Calculated properties

gaseous MnCp(CO)(CNMe)⁻, doublet, anion of: carbonyl(cyclopentadienyl)(methyl isocyanide)manganese
functional: B2GP-PLYP-D3(BJ)//ωB97X-D3(BJ)
remark: the quartet is spin-contaminated, so the true gap may differ much
electronic energy of the quartet relative to the doublet: 1.02 eV

gaseous CoCp(chd)⁻, doublet, anion of: (1,3-cyclohexadiene)(cyclopentadienyl)cobalt
functional: r2SCAN-D4//ωB97X-D3(BJ)
electronic energy of the quartet relative to the doublet: 0.62 eV